{"formula": "MgHfF6 (magnesium hafnium fluoride)", "sg": "Fm-3m", "xc": "SevenNet-l3i5 (machine-learned potential)", "G_H [GPa]": 38.14, "Young's modulus (Voigt–Reuss–Hill average) [GPa]": 98.68, "C11 [GPa]": 186.3, "C12 [GPa]": 26.52, "C44 [GPa]": 22.07, "Hill-averaged Poisson ratio": 0.294}
{"formula": "BaGa2Te4", "sg": "Cccm", "xc": "PET-OMat-S (machine-learned potential)", "G_H [GPa]": 11.01, "Young's modulus (Voigt–Reuss–Hill average) [GPa]": 27.45, "Hill-averaged Poisson ratio": 0.246, "isotropic aggregate V_P [km/s]": 2.542, "S-wave velocity of the polycrystalline material [km/s]": 1.475, "Debye temperature from elastic constants [K]": 146.4}
{"formula": "Nb-Pt-Ga compound NbPtGa", "sg": "F-43m", "xc": "PBEsol", "G_H [GPa]": 72.11, "Young's modulus (Voigt–Reuss–Hill average) [GPa]": 191.4, "C11 [GPa]": 250.9, "C12 [GPa]": 150.9, "C44 [GPa]": 92.12}
{"formula": "Rh2CuAl4", "sg": "P4/mmm", "xc": "PBEsol", "G_H [GPa]": 54.01, "Young's modulus (Voigt–Reuss–Hill average) [GPa]": 145.0, "C11 [GPa]": 250.0, "C12 [GPa]": 72.36, "C13 [GPa]": 133.8, "C33 [GPa]": 198.4}
{"formula": "Re-Co-Zn compound Re2CoZn", "sg": "P4mm", "xc": "PET-OMat-S (machine-learned potential)", "G_H [GPa]": 78.36, "Young's modulus (Voigt–Reuss–Hill average) [GPa]": 209.4, "C11 [GPa]": 270.4, "C12 [GPa]": 176.7, "C13 [GPa]": 194.4, "C33 [GPa]": 243.8}
{"formula": "GeSi4C5", "sg": "Imm2", "xc": "PET-OMat-S (machine-learned potential)", "G_H [GPa]": 172.9, "Young's modulus (Voigt–Reuss–Hill average) [GPa]": 401.5, "Hill-averaged Poisson ratio": 0.161, "hardness (Vickers, empirical estimate) [GPa]": 26.10, "isotropic aggregate V_P [km/s]": 10.66, "S-wave velocity of the polycrystalline material [km/s]": 6.774}
{"formula": "Rb2PdH6 (rubidium palladium hydride)", "sg": "Fm-3m", "xc": "LDA", "G_H [GPa]": 7.84, "Young's modulus (Voigt–Reuss–Hill average) [GPa]": 20.64, "C11 [GPa]": 28.54, "C12 [GPa]": 13.90, "C44 [GPa]": 8.21}
{"formula": "Na2HOCl", "sg": "P2_1/m", "xc": "MACE-MPA-0 (machine-learned potential)", "G_H [GPa]": 7.78, "Young's modulus (Voigt–Reuss–Hill average) [GPa]": 21.04, "Hill-averaged Poisson ratio": 0.353, "isotropic aggregate V_P [km/s]": 4.080, "S-wave velocity of the polycrystalline material [km/s]": 1.944, "Debye temperature from elastic constants [K]": 258.9}